Calculated properties

SmPdGe (Cmcm), at the lattice parameters of SmAuGe
functional: GGA-PBEsol
calculated VBM–CBM gap: 0.00 eV